First-principles data

amorphous InGaZnO4 of low density (5.53 g/cm³), O atom (bonded to 1 In and 2 Ga; 2.94 Å from the defect) at an O vacancy holding two H (charge +2; as one H on metal and a hydroxyl; the missing O was bonded to 2 In and 2 Zn; nearest metals In at 1.9 Å, In at 2.1 Å, Zn at 2.4 Å, Zn at 3.1 Å and Ga at 3.6 Å) by HSE06 on r2SCAN geometries (remark: such values missed their lab check; a learned potential made the glass) -> electric quadrupole coupling constant C_Q of the O-17 nucleus 6.17 MHz